Formula  Space group  Case  Functional  D(E) averaged from about 0.2 eV below to about 0.2 eV above EF [states/eV per atom]  Strain energy [meV/atom]  Average in-plane normal stress (+ tensile, − compressive) [GPa]
Sn4C3Ge  P3m1  -2.4% biaxial strain in the (11-20) plane  rev-vdW-DF2  0.193  11.38  -3.895